formula, symmetry, theory, remark, excess enthalpy over a mechanical mixture of C2/m In₃Au₂Sb₅ and C2/m In₃Au₂P₅ [meV/atom]
In3Au2SbP4, Cm, r2SCAN meta-GGA, doubtful: the cell and its end members may not have kept one structure, 7.550
monoclinic In₃Au₂Sb₂P₃, Cm, TM, doubtful: it includes the strain energy of another functional's geometry, 10.44